DFT results

formula & symmetry & case & method & remark & result \\
\hline
tetragonal Au$_{4}$InSnSb$_{2}$ & I4/mmm & Pd at the Au position (Pd$_\text{Au}$) (next to 2 In, 2 Sb and 2 Sn), 1 out of 16 & PBEsol & doubtful & density of electronic states g(E) within roughly 0.4 eV on either side of the Fermi level 0.476 states/eV per atom \\
tetragonal Pd$_{12}$Zn$_{3}$Bi & P4/mmm & Cu at the Zn position (Cu$_\text{Zn}$) (site 2 of 2), 1 out of 6 & PBEsol & - & density of electronic states g(E) within roughly 0.4 eV on either side of the Fermi level 0.796 states/eV per atom \\
tetragonal FeNi$_{5}$P & P4/mmm & neutral P antisite on the Ni site (P$_\text{Ni}$) (11-fold site), 28-site supercell & PBEsol & - & mean outward NN displacement Δr around the defect 0.019 angstrom; largest atomic shift in the host crystal 0.098 angstrom \\
tetragonal ordered Mg$_{0.2}$Hg$_{0.4}$Zn$_{0.4}$Se (100) surface & I$\bar{4}$m2 & 6.2 Å slab & r2SCAN & - & electron affinity (EA) 4.13 eV \\